First-principles data

Q: What does HSE06 give for Ge2Sn2Si3C (Amm2) (remark: doubtful: the cell and its end members may not have kept one structure)?
A: The Ge2Si5C–Ge2Sn5C mixing energy (Amm2 endmembers as reference) is -5.128 meV/atom.

Task: estimate the PET-MAD-S 1.6 (machine-learned potential) result for Ge2Sn3Si2C (Amm2) (remark: doubtful: the cell and its end members may not have kept one structure).
Answer: Ge2Si5C–Ge2Sn5C mixing energy (Amm2 endmembers as reference) 140.9 meV/atom